Simulation summary

Experiment gives Al2O3 (hexagonal, R-3c) a density of 3.99 g/cm³ (298 K). r2SCAN meta-GGA predicts that Al2O3 in Pbcn has a lattice constant a of 7.018 Å, a lattice constant b of 4.798 Å, a lattice constant c of 4.939 Å, a density of 4.072 g/cm³ and a mean distance to the nearest neighbour of 1.857 Å.
r2SCAN meta-GGA predicts that aluminum niobium oxide (AlNbO<sub>4</sub>) in P2/c, monoclinic (remark: doubtful) has a hole mass (harmonic mean over directions) of 2.018 m_e.
HSE06 hybrid DFT gives Mg3La3Zn2Al in P-62m an elastic constant C33 of 78.24 GPa, an elastic constant C44 of 37.20 GPa, a Poisson's ratio (Hill average) of 0.286, a longitudinal speed of sound in a polycrystal of 4.070 km/s, a transverse speed of sound in a polycrystal of 2.227 km/s and an elastic Debye temperature of 249.4 K.
PET-OMat-S (machine-learned potential) gives As4 Be1 Ge2 Zn1 in I-42m, tetragonal a volume of 21.8 Å³/atom.
PET-OMat-S (machine-learned potential) gives gold zinc chloride (Au<sub>2</sub>ZnCl<sub>4</sub>) in I-42m, tetragonal a lowest optical phonon at the zone centre (negative if imaginary) of -50.30 cm⁻¹.
MS2 gives ZnHgTi2O6 in R3 (remark: doubtful: it includes the strain energy of another functional's geometry) an energy of mixing from ZnTiO3 and HgTiO3 in the R-3 structure of 16.81 meV/atom.
MACE-MPA-0 (machine-learned potential) gives BaIr<sub>2</sub>Pd intermetallic in R3m, rhombohedral a formation energy of -0.16 eV/atom.
PET-MAD-S 1.6+D3(BJ) (machine-learned potential) gives Al2 N4 Si1 Zn1 in Pm, monoclinic a formation energy of -1.31 eV/atom.
DFT-LDA predicts that CaAgIn intermetallic in I4/mmm, tetragonal (on the lattice of CaMgIn) has a density of states within about 0.2 eV of the Fermi level of 0.595 states/eV per atom.
HISS gives Hf4GaSi in I422 a computed band gap of 0.00 eV.
MS2 predicts that lithium aluminum carbide (LiAlC) in F-43m, cubic has a volume of 9.8 Å³/atom.
DFT (PBEsol) predicts that MgTaPd6 in P4/mmm has a lowest optical phonon at the zone centre (negative if imaginary) of 111.3 cm⁻¹, a resistivity from phonons at 300 K (in the basal plane) of 12.20 μΩ cm, a resistivity from phonons at 300 K (along c) of 29.02 μΩ cm, an electron-phonon coupling constant λ of 0.191 and an electrons' mean free path at 300 K of 20.77 nm.
r2SCAN meta-GGA gives Ti<sub>3</sub>RePd<sub>2</sub> intermetallic in P4/mmm, tetragonal (on the lattice of Ti3ReNi2) a lowest optical phonon at the zone centre (negative if imaginary) of 107.2 cm⁻¹.
DFT-LDA predicts that yttrium palladium phosphide (YPdP) in P6<sub>3</sub>/mmc, hexagonal (+3% biaxial strain in the (0001) plane) has a volume of 18.3 Å³/atom.
r2SCAN meta-GGA predicts that HfMo4 in R-3m has a computed band gap of 0.00 eV.
PET-OMat-S (machine-learned potential) predicts that NiPd4Al5 in P4/mmm has a bulk modulus of 150 GPa.
HSE06 hybrid DFT predicts that hafnium gallium carbide (Hf<sub>6</sub>Ga<sub>2</sub>C) in P4/mmm, tetragonal has a formation energy of -0.40 eV/atom.
HSE06+D3 predicts that ZrSe2I2 in C2/m has a computed smallest direct gap of 2.035 eV.
DFT (PBEsol) gives Ag2 C4 K1 N4 Na1 in P2/m, monoclinic (at 2 GPa) a longest distance from Ag to its first shell of neighbours of 2.007 Å and a change in volume of -15.95 %.
vdW-DF gives SrAgSn<sub>3</sub> intermetallic in I4mm, tetragonal a volume of 31.0 Å³/atom.
PBEsol+SOC gives Mo<sub>2</sub>RhPt intermetallic in Pmmm, orthorhombic a density of states within about 0.2 eV of the Fermi level of 0.746 states/eV per atom and a mean Fermi velocity of 4.146 10⁵ m/s.
BEEF-vdW predicts that calcium cadmium antimonide (CaCd<sub>2</sub>Sb<sub>2</sub>) in P-3m1, trigonal (at 6 GPa) has a computed band gap of 0.37 eV.
MACE-MPA-0 (machine-learned potential) gives Zr3TiP2Te4 in Pm (remark: doubtful: it includes the strain energy of another functional's geometry) a formation energy of -1.09 eV/atom.
HSE03 gives O2 Pb1 S2 Sr1 Zn2 in P3m1, trigonal a computed smallest direct gap of 3.211 eV.